DFT results

r²SCAN+rVV10 run on Cs3ErY2Te6 (C2/m) finished: nearest neighbours (Er–Te) = 3.08 Å, nearest neighbours (Y–Te) = 3.10 Å, nearest neighbours (Cs–Te) = 3.76 Å
r²SCAN+U run on CaCr₄O₈ (R3̄m) finished: nearest neighbours (Cr–O) = 1.92 Å, nearest neighbours (Ca–O) = 2.40 Å
r²SCAN+rVV10 run on AuRb₂S₄V (Fddd) finished: nearest neighbours (V–S) = 2.18 Å, nearest neighbours (Au–S) = 2.46 Å, nearest neighbours (Rb–S) = 3.30 Å
r2SCAN meta-GGA run on La4RuSn (C2/c) finished: nearest neighbours (La–Ru) = 2.75 Å, nearest neighbours (La–Sn) = 3.30 Å
r²SCAN+rVV10 run on AgSSrTe₂Y (Cmcm) finished: nearest neighbours (Ag–S) = 2.57 Å, nearest neighbours (Ag–Te) = 2.76 Å, nearest neighbours (Y–S) = 2.86 Å, nearest neighbours (Sr–S) = 3.08 Å
r2SCAN meta-GGA run on Ga₅Ir₂La (Immm) finished: nearest neighbours (Ir–Ga) = 2.37 Å, nearest neighbours (La–Ga) = 3.37 Å
r2SCAN meta-GGA run on Ba₂Pd₃Zn₅ (Ibam) finished: nearest neighbours (Pd–Zn) = 2.57 Å, nearest neighbours (Ba–Pd) = 3.34 Å
r2SCAN meta-GGA run on Al₇Mg₁₂Sr₂ (P3̄) finished: nearest neighbours (Mg–Al) = 2.87 Å, nearest neighbours (Sr–Al) = 3.35 Å